Calculated properties

ZrTi3C2S2 in No. 156, neutral Ti vacancy (site 3 of 3), 32-atom cell
functional: r²SCAN+SOC
mean density of states in a window of roughly ±0.4 eV centred on E_F: 0.320 states/eV per atom

ZrFeGa5 in No. 123, neutral Fe vacancy, 28-atom cell
functional: HSEsol
mean density of states in a window of roughly ±0.4 eV centred on E_F: 0.275 states/eV per atom

Fe2Co3 in No. 156
functional: MS-PBEl
mean density of states in a window of roughly ±0.4 eV centred on E_F: 1.030 states/eV per atom
spin polarization P close to the Fermi level: -42.73 %
largest atomic spin magnetic moment: 2.528 Bohr magnetons

Sc2Cr2CSi2 in No. 12, neutral Si antisite on the C site, 28-atom cell
functional: mBEEF
mean density of states in a window of roughly ±0.4 eV centred on E_F: 0.411 states/eV per atom

Ca2MgCu2 in No. 164, Cd-for-Mg substitution, 1 in 6
functional: GGA-PBEsol
remark: doubtful
mean density of states in a window of roughly ±0.4 eV centred on E_F: 0.686 states/eV per atom

BaIrAl4 in No. 51
functional: r²SCAN
mean density of states in a window of roughly ±0.4 eV centred on E_F: 0.326 states/eV per atom

Fe2Co2Ni3Au5 in No. 8
functional: GGA-PBEsol
mean density of states in a window of roughly ±0.4 eV centred on E_F: 0.902 states/eV per atom
spin polarization P close to the Fermi level: -61.75 %
largest atomic spin magnetic moment: 2.914 Bohr magnetons
excess enthalpy over a mechanical mixture of Amm2 FeCoNi4 and Amm2 FeCoAu4: 45.38 meV/atom

BaPt4Pd8 in C2/m, neutral Pt-on-Pd antisite (14-fold site), 26-atom cell
functional: r²SCAN+SOC
mean density of states in a window of roughly ±0.4 eV centred on E_F: 1.095 states/eV per atom

CoIrIn4 in No. 97
functional: r²SCAN
mean density of states in a window of roughly ±0.4 eV centred on E_F: 0.533 states/eV per atom

Mg2Sn5 in No. 127, Pb-for-Sn substitution (site 1 of 2), 10% Pb
functional: r²SCAN-L
remark: doubtful
mean density of states in a window of roughly ±0.4 eV centred on E_F: 0.451 states/eV per atom

NiSiP2 in No. 115, neutral P vacancy, 32-atom cell
functional: SOGGA
mean density of states in a window of roughly ±0.4 eV centred on E_F: 0.440 states/eV per atom

SrLa2AlO in No. 123, neutral La interstitial, 30-atom cell
functional: GGA-PBEsol
mean density of states in a window of roughly ±0.4 eV centred on E_F: 0.619 states/eV per atom